Compound & Space group & System & Method & Result \\
\hline
Mn0.25Sc0.75Pd & Pm-3m & random alloy & r2SCAN & mean abs. μ_spin in Mn spheres 4.26 μ_B \\
Ni0.625Cu0.375WO4 & P2/c & substitutionally disordered alloy & r2SCAN+U & mean abs. μ_spin in Ni spheres 1.70 μ_B; mean abs. μ_spin in Cu spheres 0.70 μ_B \\
Ni(Ta0.75Sb0.25)2O6 & P42/mnm & substitutionally disordered alloy & r2SCAN+U & mean abs. μ_spin in Ni spheres 1.71 μ_B \\
Ti3.5V0.5O7 & P1 & substitutionally disordered alloy & r2SCAN+U & mean abs. μ_spin in Ti spheres 0.20 μ_B; mean abs. μ_spin in V spheres 1.87 μ_B \\